Calculated properties

the acid ionization [Co(C3H2O4)(H2O)4](aq) ⇌ H⁺(aq) + [Co(C3H2O4)(OH)(H2O)3]⁻(aq) (ligand, in any protonation state: malonate) was studied in PBE0-D3(BJ)/SMD//B3LYP-D4 with no outer waters and a literature proton hydration energy (remark: the same calculation in ωB97M-V/SMD missed its lab check; the method's mean absolute error on like measurements is 4.1 log units), where its ionisation constant pKa at 25 °C equals 13.9.